Simulation summary

formula & space group & case & functional & remark & result \\
\hline
InBiBa2S5 & Cmc21 & free carriers (electrons) & HSE06 + SOC & - & Seebeck coefficient S at T = 600 K and doping concentration 1e+18 cm⁻³ -636 μV K⁻¹; Seebeck coefficient S at T = 600 K and doping concentration 1e+19 cm⁻³ -438 μV K⁻¹; Seebeck coefficient S at T = 600 K and doping concentration 1e+20 cm⁻³ -241 μV K⁻¹; Seebeck coefficient S at T = 600 K and doping concentration 1e+21 cm⁻³ -56 μV K⁻¹ \\
BaSiP2O8 & C2/m & free carriers (electrons) & HSE06 + SOC & - & Seebeck coefficient S at T = 600 K and doping concentration 1e+18 cm⁻³ -500 μV K⁻¹; Seebeck coefficient S at T = 600 K and doping concentration 1e+19 cm⁻³ -304 μV K⁻¹; Seebeck coefficient S at T = 600 K and doping concentration 1e+20 cm⁻³ -128 μV K⁻¹ \\
In2GeSe4 & C2/m & free carriers (electrons) & HSE06 + SOC & - & Seebeck coefficient S at T = 600 K and doping concentration 1e+18 cm⁻³ -488 μV K⁻¹; Seebeck coefficient S at T = 600 K and doping concentration 1e+19 cm⁻³ -356 μV K⁻¹; Seebeck coefficient S at T = 600 K and doping concentration 1e+20 cm⁻³ -178 μV K⁻¹; Seebeck coefficient S at T = 600 K and doping concentration 1e+21 cm⁻³ -54 μV K⁻¹ \\
YBiAs2O8 & I-4m2 & free carriers (electrons) & r2SCAN + SOC & - & Seebeck coefficient S at T = 600 K and doping concentration 1e+18 cm⁻³ -625 μV K⁻¹; Seebeck coefficient S at T = 600 K and doping concentration 1e+19 cm⁻³ -427 μV K⁻¹; Seebeck coefficient S at T = 600 K and doping concentration 1e+20 cm⁻³ -234 μV K⁻¹; Seebeck coefficient S at T = 600 K and doping concentration 1e+21 cm⁻³ -78 μV K⁻¹ \\
TlBF4 & Pnma & free carriers (electrons) & r2SCAN + SOC & - & Seebeck coefficient S at T = 600 K and doping concentration 1e+18 cm⁻³ -648 μV K⁻¹; Seebeck coefficient S at T = 600 K and doping concentration 1e+19 cm⁻³ -450 μV K⁻¹; Seebeck coefficient S at T = 600 K and doping concentration 1e+20 cm⁻³ -257 μV K⁻¹; Seebeck coefficient S at T = 600 K and doping concentration 1e+21 cm⁻³ -97 μV K⁻¹ \\
4H-SnSe2 & P63mc & holes & HSE06 + SOC & - & Seebeck coefficient S at T = 600 K and doping concentration 1e+18 cm⁻³ 710 μV K⁻¹; Seebeck coefficient S at T = 600 K and doping concentration 1e+19 cm⁻³ 512 μV K⁻¹; Seebeck coefficient S at T = 600 K and doping concentration 1e+20 cm⁻³ 318 μV K⁻¹; Seebeck coefficient S at T = 600 K and doping concentration 1e+21 cm⁻³ 149 μV K⁻¹ \\
CdRb2O2 & Pbcn & hole carriers & HSE06 + SOC & The holes are so heavy that they may hop rather than move in bands, which the calculation assumes & Seebeck coefficient S at T = 600 K and doping concentration 1e+18 cm⁻³ 832 μV K⁻¹; Seebeck coefficient S at T = 600 K and doping concentration 1e+19 cm⁻³ 634 μV K⁻¹; Seebeck coefficient S at T = 600 K and doping concentration 1e+20 cm⁻³ 436 μV K⁻¹; Seebeck coefficient S at T = 600 K and doping concentration 1e+21 cm⁻³ 240 μV K⁻¹ \\
cubic perovskite CaRbH3 & - & free carriers (electrons) & r2SCAN + SOC & - & Seebeck coefficient S at T = 600 K and doping concentration 1e+18 cm⁻³ -596 μV K⁻¹; Seebeck coefficient S at T = 600 K and doping concentration 1e+19 cm⁻³ -398 μV K⁻¹; Seebeck coefficient S at T = 600 K and doping concentration 1e+20 cm⁻³ -208 μV K⁻¹; Seebeck coefficient S at T = 600 K and doping concentration 1e+21 cm⁻³ -67 μV K⁻¹ \\